First-principles data

ωB97M-V//ωB97X-D3(BJ) gives gas-phase cleavage of CoH(CO)3⁺ into CoH(CO)2 and CO with charge retention on CO (remark: not checked against measurements; unsure, as CCSD(T) disagrees; the double hybrid and the other functionals disagree) a dissociation energy at 0 K of 8.14 eV.
HSE06 gives Ir_Si in alpha-quartz silica [P3221, trigonal] (net spin 1 μB at charge -2 and 2 μB at charge -3, in a metastable form at charge -2) (remark: the spin is unsure; a lower electronic state was found; an unsure charge correction; such energies were too low in their lab check) a Franck-Condon photoionization energy for electron release from charge -3 of 2.54 eV and a vertical transition energy for radiative hole capture, initial charge state -3 of 5.28 eV.
ωB97M-V/SMD//B3LYP-D4 predicts that the aqueous cleavage of the Ga-O bond of Ga(OH)2(H2O)-OGa(OH)2(H2O) (a cluster model of Ga2O3) by HF (3 further explicit waters, etchant at 1 mol/L, a path on which the metal first binds the new group) (remark: this method missed its lab check; includes the metal's uptake of water; the metal may hold too few waters; forms with a further bridge, which can be much lower, were left out) has a ΔG(separated reactants → reactant complex) at 25 °C of -5.2 kJ mol⁻¹, a free energy of the Ga–F bond-forming transition state TS1 relative to the isolated reactants at 25 °C of 23.8 kJ mol⁻¹, an intermediate free energy referenced to the free reactants (bond not yet broken, entering group other than water bonded to the metal, 25 °C) of -23.9 kJ mol⁻¹, a Gibbs free energy change ΔG on going from the separated reactants to the second TS (Ga–O scission) at 25 °C of 7.0 kJ mol⁻¹ and a free energy of the product complex with respect to the isolated reactants at 25 °C of -11.9 kJ mol⁻¹.
RPBE on rescaled r2SCAN geometries gives a freestanding 1.2 nm (110) film of titanium nitride (TiN) [Fm-3m, cubic] (8 atomic layers, 300 K, current along [1-10]) (remark: not checked against measurements) a Sharvin conductance per width G_Sh/W at a Fermi-level offset of -0.2 eV of 11.7 G₀/nm, a Sharvin conductance per width G_Sh/W at a Fermi-level offset of -0.1 eV of 12.0 G₀/nm, a Sharvin conductance per width G_Sh/W at a Fermi-level offset of +0.1 eV of 11.6 G₀/nm and a Sharvin conductance per width G_Sh/W at a Fermi-level offset of +0.2 eV of 12.3 G₀/nm.
rev-vdW-DF2 on r2SCAN+rVV10 geometries gives one Ne atom in amorphous SiO2 (OH/Si = 1/6, modeled as Si36O75H6) (at one cell's bottleneck, in a ring of 12 Si and 12 O atoms, centred 2.45 Å from the nearest atom of the undisturbed glass, closest contact Ne to O 2.58 Å) (remark: not checked against measurements; the glass is a bond-switching model) a gas permeation barrier, taken as the maximum insertion energy along the easiest path through the glass with respect to the free gas of 0.15 eV and a diffusion activation energy E_D (maximum along the most favourable pathway through the glass, measured from the most stable site) of 0.27 eV.
ωB97M-V/C-PCM//B3LYP-D4 gives the aqueous cleavage of the Sn-O bond of Sn(OH)3-OSn(OH)3 (a cluster model of SnO2) by HF2⁻ (1 further explicit water, etchant at 1 mol/L, a path on which the metal first binds the new group) (remark: this method missed its lab check; includes the metal's uptake of water; the metal may hold too few waters; with so few waters the separated reactants lie too high, so the etchant seems too reactive; forms with a further bridge, which can be much lower, were left out) a free energy of intermediate 3 with respect to the isolated reactants at 25 °C (bond not yet cleaved, metal bearing a new group other than water) of -141.4 kJ mol⁻¹, a Gibbs free energy of the fourth transition state (Sn-O bond cleavage) relative to the separated reactants at 25 °C of -88.4 kJ mol⁻¹ and a free energy of the product complex with respect to the isolated reactants at 25 °C of -89.5 kJ mol⁻¹.
r2SCAN+rVV10 predicts that perovskite LaYO3 (stress-free, space group Pnma, pseudocubic axes a ≤ b ≤ c) (remark: not checked against measurements) has an average inter-octahedral bond angle at the shared anions of 139.2 degrees and a largest deviation of α, β or γ from 90° of 2.0 degrees.
r²SCAN predicts that BGe3Ta5 [P63/mcm, hexagonal] (r2SCAN structure) has an average Fermi velocity of 4.60 ×10⁵ m/s.